DFT results

According to HSE06@PBE, a (11-20) film of B2NP (about 7 Å thick (on the ordered crystal's own axes), with As for the outermost P) has a computed minimum direct band gap of 1.797 eV.